Calculated properties

Crystal  Symmetry  Method  Remark  Magnetization M [μ_B/atom]
BaPd2Si  No. 59  PBEsol  -  0.00
TlYO2(NO3)2  No. 13  r²SCAN+rVV10  -  0.00
MgAs4  P41212  r2SCAN  -  0.00
delta-MoN  No. 186  r2SCAN  -  0.00
Ba(OH)2  No. 62  r²SCAN+rVV10  -  0.00
Zr2CuSb3  P-4m2  r2SCAN  -  0.00
Rb3Ag3As2  R-3m  r²SCAN+rVV10  -  0.00
Na4GeO4  No. 2  r2SCAN  -  0.00
ScMg2  No. 139  r2SCAN  -  0.00
HoThAl4  No. 119  r2SCAN  4f moments left out  0.00
L12 TiPt3  No. 221  PBE  -  0.00
AgCuI2  P-3m1  HSE06+D3  -  0.00
Ba4Zn2SiSb3  No. 8  PBEsol  -  0.00
Ti2NbC3  No. 164  r2SCAN  -  0.00
Y2Co2Ga  No. 71  r2SCAN  -  0.48
LuRe2C2  Cmcm  r2SCAN  -  0.00